DFT-LDA gives trigonal ordered PbGe0.5Si2.5 (P3m1) a formation enthalpy of 0.35 eV/atom.

r2SCAN meta-GGA gives trigonal Sc2AlF9 (P-3m1) (biaxially strained by -1.6% in the (0001) plane) a strain along the (0001) plane normal of 2.032 %.